| compound | case | functional | remark | quadrupole coupling C_Q of ¹⁷O [MHz] | field-gradient asymmetry η |
|---|---|---|---|---|---|
| low-density amorphous InGaZnO4 (4.75 g/cm³) | O atom (of a hydroxyl; neighbours Zn at 1.94 Å (which has 4 O), Zn at 2.13 Å (3 O), In at 2.17 Å (6 O); H at 0.972 Å; 0.97 Å from the defect) at interstitial H (charge -1; as a hydroxyl; nearest metals Zn at 2.4 Å, In at 2.5 Å, Zn at 2.5 Å, Zn at 2.9 Å and Ga at 3.1 Å) | LAK on r2SCAN geometries | such values missed their lab check; a learned potential made the glass; metals trap two of the electrons, and in HSE06 such forms are almost never as stable as charge +1 | -6.44 | 0.40 |